First-principles data

Task: estimate the r²SCAN+rVV10 result for Nb<sub>4</sub>GaCoTe<sub>4</sub> (Ibam).
Answer: magnetization M 0.0 μ_B/atom

Task: estimate the r²SCAN+U+rVV10 result for Pb2MnO3 (Pmmn).
Answer: magnetization M 0.0 μ_B/atom

Q: What does DFT-r2SCAN give for tetragonal Mn2NiGa (I-4m2)?
A: The magnetization M is 0.1 μ_B/atom.

Q: What does r²SCAN+rVV10 give for MnFeSe2I (C2/m)?
A: The magnetization M is 0.0 μ_B/atom.

Task: estimate the DFT-r2SCAN result for VSr<sub>3</sub>Sb<sub>3</sub> (C2/m) (remark: the magnetic order is undecided).
Answer: magnetization M 0.0 μ_B/atom

Task: estimate the DFT-r2SCAN result for Sc<sub>2</sub>YGe (P4/mmm) (remark: the magnetic order is undecided).
Answer: magnetization M 0.2 μ_B/atom

Q: What does DFT-r2SCAN give for SrCs<sub>2</sub>Si<sub>4</sub> (P2<sub>1</sub>3)?
A: The magnetization M is 0.0 μ_B/atom.

Q: What does HSEsol give for Bi<sub>8</sub>Ca<sub>21</sub>Br<sub>18</sub> (Fm-3m)?
A: The magnetization M is 0.0 μ_B/atom.